{"compound": "monoclinic TiRuO4", "space_group": "P21/c, #14", "method": "DFT (PBEsol)", "remark": "without LO-TO splitting", "highest phonon wavenumber at q = 0 (without LO–TO splitting) [cm^-1]": 726}